{"formula": "ordered Hf0.5Zr0.5PdCuIn", "sg": "P-4m2, no. 115", "xc": "DFT-r2SCAN", "permittivity at 633 nm (ε1)": -0.94, "permittivity at 633 nm (ε2)": 14}
{"formula": "ScZrCu6", "sg": "Pmm2, no. 25", "xc": "DFT-r2SCAN", "electrons per atom (filled shells, Sc 3d)": 2.0, "band centre from the Fermi level (filled shells, Sc 3d) [eV]": -2.39, "electrons per atom (filled shells, Zr 4d)": 3.4, "band centre from the Fermi level (filled shells, Zr 4d) [eV]": -2.55, "electrons per atom (filled shells, Cu 3d)": 9.7, "band centre from the Fermi level (filled shells, Cu 3d) [eV]": -3.31}
{"formula": "C22H20N6NiS4", "sg": "P-1", "xc": "r2SCAN+rVV10", "electrons per atom (filled shells, Ni 3d)": 8.7, "band centre from the valence band top (filled shells, Ni 3d) [eV]": -1.93, "electrons per atom (filled shells, C 2p)": 2.5, "band centre from the valence band top (filled shells, C 2p) [eV]": -6.36, "electrons per atom (filled shells, N 2p)": 3.2, "band centre from the valence band top (filled shells, N 2p) [eV]": -5.37}
{"formula": "YbNiSn", "sg": "Pnma, no. 62", "xc": "DFT-r2SCAN", "remark": "metallic, and in good metals electrons carry most of the heat", "bulk over shear modulus": 2.43, "longitudinal sound speed [km/s]": 3.65, "transverse sound speed [km/s]": 1.88, "mean sound speed [km/s]": 2.10, "Debye temperature [K]": 231, "minimum lattice thermal conductivity [W/(m K)]": 0.56}